First-principles data

Q: What does r²SCAN give for a neutral As-on-Ga antisite (site 4 of 4) in Ga4AlAs5 (space group Cm) (30-atom cell, from the pure elements)?
A: The formation energy E_f is 2.43 eV.